Calculated properties

Aluminum in an interstitial position in rock-salt magnesium oxide (q = +3, defect density 1×10²⁰ cm⁻³, without phonon-carrier scattering) was studied in PBEsol (partly with r2SCAN force constants) + T-matrix and Boltzmann transport (remark: the same calculation in r2SCAN missed its lab check on dopants that give free carriers; the defect's scattering is probably a little low), where its lattice thermal conductivity κL at 300 K with the defect modeled as a massless force-constant perturbation equals 31.1 W m⁻¹ K⁻¹.
Within HSE06 (partly with r2SCAN force constants) + T-matrix and Boltzmann transport, Ir on C's site in 4H-SiC (P63mc) (4H polytype, quasi-cubic (k) C site, charge +1, no free-carrier scattering, 1e20 defects/cm³, averaged over directions) (remark: the same calculation in r2SCAN missed its lab check on dopants that give free carriers; the defect's scattering is probably a little low; from a small supercell, whose images affect the defect strongly) is found to have a phonon thermal conductivity at 300 K with defect-induced force-constant changes but no mass difference of 245 W m⁻¹ K⁻¹.